First-principles data

1. MgO (space group Fm-3m), Ga–H complex (Ga_Mg–H_i), charge +1, spin 1/2, about C4v symmetry, nucleus: Mg with 6 O at 2.04 to 2.20 Å and 1 H at 2.28 Å, 2.28 Å from the atom with the most spin, mean of 4 alike: r2SCAN on HSE06 geometries (remark: this charge is never the stable one) CQ(²⁵Mg) -4.22 MHz, site spin magnetisation (Voronoi-cell integration) -0.002 electrons